rhombohedral Fe2Co3 (R-3m), (0001) face, 12.1 Å thick layer
functional: r2SCAN
magnetic moment per atom: 2.30 Bohr magnetons per atom

hexagonal Fe3As (P63/mmc), (10-10) face, 4.3 Å thick layer
functional: optB86b-vdW
magnetic moment per atom: 1.64 Bohr magnetons per atom

orthorhombic Rh2CoCu2Al5 (Amm2), (010) face, 6.3 Å thick layer
functional: HSE06
magnetic moment per atom: 0.12 Bohr magnetons per atom

Ir4Al, (100)-oriented film, thickness ≈ 9 Å, indexed as {310} in the underlying cubic cell, Co substituted for the outermost Ir
functional: PBEsol+SOC
magnetic moment per atom: 0.28 Bohr magnetons per atom

tetragonal ordered Fe2Ga0.5Al2.5 (P4/mmm)
functional: LDA
magnetic moment per atom: 0.00 Bohr magnetons per atom

ThCr2Si2-type TbIr2Si2
functional: HISS
magnetic moment per atom: 1.22 Bohr magnetons per atom

orthorhombic Mn5FeCo6 (Cmmm), (010) face, 6.0 Å thick layer
functional: PBEsol
magnetic moment per atom: 2.08 Bohr magnetons per atom

Ta4NbFe (C2/m)
functional: PBEsol
magnetic moment per atom: 0.02 Bohr magnetons per atom

Co2Si (Pnma), (110) surface, 5.8 Å film
functional: HSE06
magnetic moment per atom: 1.00 Bohr magnetons per atom

tetragonal Co3Pt2Al (P4/mmm), (101) face, 10.4 Å thick layer
functional: HSE06
magnetic moment per atom: 1.06 Bohr magnetons per atom

hexagonal Pd3Ni (P63/mmc), (0001) face, 4.4 Å thick layer
functional: r2SCAN
magnetic moment per atom: 0.54 Bohr magnetons per atom

tetragonal Fe6NiPt (P4/mmm)
functional: r2SCAN
magnetic moment per atom: 2.32 Bohr magnetons per atom

hexagonal V2FePt6 (P-62m), (10-10) face, 12.7 Å thick layer
functional: r2SCAN
remark: not the ground state
magnetic moment per atom: 0.62 Bohr magnetons per atom

MnFe2Ni (I4/mmm), (100) surface, 5.2 Å film
functional: HSE06
magnetic moment per atom: 2.75 Bohr magnetons per atom

trigonal Nb3CrAl2C2 (P3m1), (11-20) face, 6.1 Å thick layer
functional: HSE06
magnetic moment per atom: 0.26 Bohr magnetons per atom

BaY2NiO5 (Immm), (100) surface, 5.6 Å film
functional: r2SCAN
remark: not the ground state; doubtful: two programs disagree under PBEsol
magnetic moment per atom: 0.22 Bohr magnetons per atom

monoclinic Sc2FeC2 (C2/m), (001) face, 10.8 Å thick layer
functional: r2SCAN+rVV10
magnetic moment per atom: 0.22 Bohr magnetons per atom

VSnO4 (I41md), (110) surface, 6.9 Å film
functional: r2SCAN
magnetic moment per atom: 0.17 Bohr magnetons per atom

hexagonal neptunium(III) bromide (P63/m), (0001) face, 4.4 Å thick layer
functional: PBEsol
magnetic moment per atom: 1.00 Bohr magnetons per atom

tetragonal TaFe4Al3 (P4/mmm), (110) face, 4.1 Å thick layer
functional: PBEsol
magnetic moment per atom: 0.72 Bohr magnetons per atom

tetragonal ScHfCo2 (P4/mmm), (110) face, 6.6 Å thick layer
functional: HSE06
magnetic moment per atom: 0.31 Bohr magnetons per atom

orthorhombic Na2NiCrF7 (Imma)
functional: r2SCAN
magnetic moment per atom: 0.45 Bohr magnetons per atom

orthorhombic ordered MnSi0.5Ge1.5 (Amm2)
functional: LDA
remark: not the ground state
magnetic moment per atom: 0.32 Bohr magnetons per atom

Co4Pt5Ni4 (I4/m)
functional: optPBE-vdW
magnetic moment per atom: 0.87 Bohr magnetons per atom

tetragonal CoPt4Ni (P4/mmm), (110) face, 7.7 Å thick layer
functional: PBEsol
magnetic moment per atom: 0.61 Bohr magnetons per atom

monoclinic Na2IrO4 (C2/m)
functional: TASK
magnetic moment per atom: 0.14 Bohr magnetons per atom

tetragonal EuCoGe3 (I4mm), (100) face, 6.4 Å thick layer
functional: PBEsol
magnetic moment per atom: 1.36 Bohr magnetons per atom

Hf3Ru2Pd, (101) film, about 12 Å thick ({310} on the underlying cubic axes), with Fe for the outermost Ru
functional: PBEsol
magnetic moment per atom: 0.03 Bohr magnetons per atom

monoclinic Rb2VF2Cl4 (C2/m)
functional: PBEsol+SOC
magnetic moment per atom: 0.11 Bohr magnetons per atom

NbPt, (100)-oriented film, ≈9 Å thick, Nb → V substitution at the outermost Nb sites
functional: PBEsol+SOC
magnetic moment per atom: 0.16 Bohr magnetons per atom

orthorhombic FeCo3Ge (Cmcm), (001) face, 5.9 Å thick layer
functional: r2SCAN
magnetic moment per atom: 1.59 Bohr magnetons per atom

CrFe3Sb4 (P-3m1), (10-10) surface, 3.4 Å film
functional: PBEsol
magnetic moment per atom: 1.36 Bohr magnetons per atom